Simulation summary

Q: What does r²SCAN give for CaPd3B (space group P4mm)?
A: The mass density is 7.897 g/cm3, the average nearest-neighbor distance ⟨dNN⟩ is 2.267 angstrom, the unit-cell parameter a is 4.027 angstrom, the unit-cell edge length c is 4.800 angstrom and the d_avg (Pd site to first-shell neighbours) is 2.141 angstrom.

Task: estimate the GGA-PBEsol result for Na2LiCe3S6 (space group C2/m).
Answer: mass density 4.038 g/cm3, average nearest-neighbor distance ⟨dNN⟩ 2.810 angstrom, unit-cell parameter a 7.029 angstrom, cell parameter along the b axis 12.17 angstrom, unit-cell edge length c 6.816 angstrom and lattice parameter β (conventional cell) 110.1 deg

Q: What does r²SCAN give for ordered ZnS0.8Se0.2 (space group R3m)?
A: The mass density is 4.396 g/cm3, the average nearest-neighbor distance ⟨dNN⟩ is 2.342 angstrom, the unit-cell parameter a is 3.849 angstrom, the unit-cell edge length c is 47.17 angstrom and the Zn-site bond length averaged over the 4 nearest neighbours is 2.358 angstrom.

Task: estimate the r²SCAN result for Pb3Zn2STe4 (space group Cm).
Answer: mass density 6.068 g/cm3, average nearest-neighbor distance ⟨dNN⟩ 2.697 angstrom, cell parameter along the b axis 4.385 angstrom, unit-cell edge length c 13.14 angstrom and Pb-site bond length averaged over the 4 nearest neighbours 3.110 angstrom

Q: What does r²SCAN give for Ag2CaSnSe4 (space group I-42m)?
A: The mass density is 4.887 g/cm3, the average nearest-neighbor distance ⟨dNN⟩ is 2.615 angstrom, the unit-cell parameter a is 6.416 angstrom, the unit-cell edge length c is 11.40 angstrom and the Ca-site bond length averaged over the 4 nearest neighbours is 2.879 angstrom.

Q: What does r²SCAN give for Zr4CN3 (space group Pmmm)?
A: The mass density is 7.055 g/cm3, the average nearest-neighbor distance ⟨dNN⟩ is 2.297 angstrom, the unit-cell parameter a is 3.268 angstrom, the cell parameter along the b axis is 4.610 angstrom, the unit-cell edge length c is 6.546 angstrom and the Zr-site bond length averaged over the 6 nearest neighbours is 2.310 angstrom.

Task: estimate the r²SCAN result for Sc4N3 (space group Pm-3m).
Answer: mass density 4.039 g/cm3, average nearest-neighbor distance ⟨dNN⟩ 2.251 angstrom, unit-cell parameter a 4.501 angstrom and d_avg (Sc site to first-shell neighbours) 2.251 angstrom

Q: What does r²SCAN give for In2Ga4NP4As (space group P1)?
A: The mass density is 4.865 g/cm3, the average nearest-neighbor distance ⟨dNN⟩ is 2.232 angstrom, the unit-cell parameter a is 6.652 angstrom, the cell parameter along the b axis is 6.670 angstrom, the unit-cell edge length c is 7.430 angstrom and the ⟨dNN⟩ for In is 2.232 angstrom.

Q: What does rVV10 give for Ti2SSeTe2 (space group P3m1)?
A: The mass density is 5.159 g/cm3, the average nearest-neighbor distance ⟨dNN⟩ is 2.605 angstrom, the unit-cell parameter a is 3.653 angstrom, the unit-cell edge length c is 12.87 angstrom and the Ti-site bond length averaged over the 6 nearest neighbours is 2.661 angstrom.

Q: What does r²SCAN give for AgCoS2 (space group C2/m)?
A: The mass density is 5.587 g/cm3, the average nearest-neighbor distance ⟨dNN⟩ is 2.283 angstrom, the unit-cell parameter a is 5.800 angstrom, the cell parameter along the b axis is 3.349 angstrom, the unit-cell edge length c is 7.327 angstrom and the lattice parameter β (conventional cell) is 105.3 deg.

Task: estimate the r²SCAN result for LaAs2O4I (space group P4/mmm).
Answer: mass density 5.996 g/cm3, average nearest-neighbor distance ⟨dNN⟩ 2.294 angstrom, unit-cell parameter a 3.767 angstrom, unit-cell edge length c 9.359 angstrom and As-site bond length averaged over the 4 nearest neighbours 2.068 angstrom

Task: estimate the r²SCAN result for Li2ZnGeS2Se2 (space group C2).
Answer: mass density 3.650 g/cm3, average nearest-neighbor distance ⟨dNN⟩ 2.325 angstrom, unit-cell parameter a 12.76 angstrom, cell parameter along the b axis 5.425 angstrom, unit-cell edge length c 5.405 angstrom and lattice parameter β (conventional cell) 114.6 deg

Task: estimate the r²SCAN+rVV10 result for Ni4BiP3Te4 (space group P3m1).
Answer: mass density 7.315 g/cm3, average nearest-neighbor distance ⟨dNN⟩ 2.390 angstrom, unit-cell parameter a 7.353 angstrom, unit-cell edge length c 5.076 angstrom, mean P–neighbor distance (3 nearest neighbors) 2.276 angstrom and mean Bi–neighbor distance (3 nearest neighbors) 2.672 angstrom

Task: estimate the HSE result for CaMgPd2O6 (space group Amm2).
Answer: mass density 5.905 g/cm3, average nearest-neighbor distance ⟨dNN⟩ 2.017 angstrom, unit-cell parameter a 7.196 angstrom, cell parameter along the b axis 3.023 angstrom, unit-cell edge length c 9.650 angstrom and Mg-site bond length averaged over the 8 nearest neighbours 2.305 angstrom

Task: estimate the r²SCAN result for CsMg2Cd2P3 (space group P4mm).
Answer: mass density 4.029 g/cm3, average nearest-neighbor distance ⟨dNN⟩ 2.743 angstrom, unit-cell parameter a 4.405 angstrom, unit-cell edge length c 10.60 angstrom and d_avg (P site to first-shell neighbours) 2.664 angstrom

Task: estimate the r²SCAN result for ordered In0.25Al0.75As (space group P3m1).
Answer: mass density 4.250 g/cm3, average nearest-neighbor distance ⟨dNN⟩ 2.479 angstrom, unit-cell parameter a 4.077 angstrom, unit-cell edge length c 13.45 angstrom and As-site bond length averaged over the 4 nearest neighbours 2.506 angstrom